Calculated properties

compound & symmetry & case & functional & result \\
\hline
CSi3 & P-4m2 & strained +2.25% in shear between [100] and [001] & GFN1-xTB (tight binding) & average DOS within approximately ±0.2 eV of the Fermi level 0.103 states/eV per atom; strain energy per atom 2.298 meV/atom; shear stress τ 2.009 GPa \\
CuNi2Ru2 & C2/m & -0.8% biaxial strain parallel to (100) & DFT (PBEsol) & average DOS within approximately ±0.2 eV of the Fermi level 1.141 states/eV per atom; strain energy per atom 1.989 meV/atom; ⟨σ_∥⟩ (tension positive) -3.358 GPa \\